First-principles data

rhombohedral ordered PbTe0.5S0.5 in R-3m (start: r²SCAN) was studied in G₀W₀@r²SCAN, where its lowest direct E_g^QP (G0W0 from r2SCAN) equals 1.12 eV and its r2SCAN-based G0W0 direct–fundamental gap difference equals 0.05 eV.